When a S-for-O substitution (SO) in low quartz (SiO₂) (N↑ − N↓ equivalent to 0 μB at q = +2 and 1 μB at q = +1) is calculated with r2SCAN (remark: it has rearranged away from the named sites; the same atoms are lower as another defect; one charge would lose its carrier to a band; such values missed their lab check), the Franck–Condon energy EFC in final charge state +1, from the ground-state geometry of initial charge state +2 is 3.47 eV. When the removal of one surface atom as AlF3(g) on restructured surface of fluorine-containing amorphous Al₂O₃ following exchange of 0.9 oxygen atoms per nm² for 2 F apiece (surface unit cell of 1.11 nm²) is calculated with r2SCAN+rVV10 (remark: not checked against measurements; an upper bound; one patch of a glass that a learned potential made), the energy of removal at the most favourable site found, using surface ligands where any are needed is 4.04 eV. When the aqueous cleavage of the Si-N bond of Si(NHSiH3)3-NH2 (a cluster model of silicon nitride) by water (helped by HF) (3 further explicit waters, etchant at 1 mol/L, an alternative to the lowest path found, associative path) is calculated with ωB97M-V/SMD//B3LYP-D4 (remark: this method missed its lab check; ωB97M-V's Si-N barriers are far below those from measured etch rates), the overall free-energy barrier ΔG‡ (25 °C, largest climb from the reactants or any earlier minimum) is 87.4 kJ mol⁻¹. We ran r2SCAN + T-matrix and Boltzmann transport on a Sc-for-Ga substitution (ScGa) in rhombohedral ZnInGaO₄ (R3m) (ordered structure, neutral defects, concentration 1 × 10²⁰ cm⁻³, directionally averaged) (remark: this method missed its lab check; the real, disordered material conducts heat much less well) and found that its lattice thermal conductivity (LTC) at T = 200 K is 42.0 W/mK, its lattice thermal conductivity (LTC) at T = 400 K is 16.9 W/mK and its lattice thermal conductivity (LTC) at T = 600 K is 10.7 W/mK. We ran RPBE//rev-vdW-DF2 on RhH(PF₃)₄(a) → RhH(PF₃)₃(a) + PF₃(a) on phosphorus-precovered rhodium (111) at 5.1 P nm⁻² (1.57 nm² surface supercell) and found that its apparent activation energy relative to the gas-phase reactant is 1.50 eV. We ran r2SCAN on (Ca, Si)-codoped w-GaN with Ca on 8.33% and Si on 8.33% of cation sites ((0001) growth plane, -2% biaxial strain, disorder represented by a single quasi-random Ga₄₀Ca₄Si₄N₄₈ supercell) (remark: not checked against measurements) and found that its c-axis longitudinal speed of sound under open-circuit conditions is 8.14 km s⁻¹. We ran rev-vdW-DF2 on CH₂NH* ⟶ CHNH* + H* at the Ni-terminated (100) facet of δ-phase Ni₂Si (lattice constants b < a < c) (remark: not checked against measurements) and found that its reaction energy at infinite separation of the adsorbed species is 0.07 eV. When the reaction Ti(CH3CH(CH3)O)(NH)* → Ti(CH3CH(CH3)O)* + NH* on N/Ti-terminated TiN(100) is calculated with harmonic transition-state theory on rev-vdW-DF2 (remark: this method missed its lab check on barriers), the lg(k_fwd/s⁻¹) at 200 °C is -16.9, the lg(k_fwd/s⁻¹) at 300 °C is -11.6, the lg(k_fwd/s⁻¹) at 400 °C is -7.9 and the log10 kb (s⁻¹ per site, unit coverages) at 300 °C is 9.8.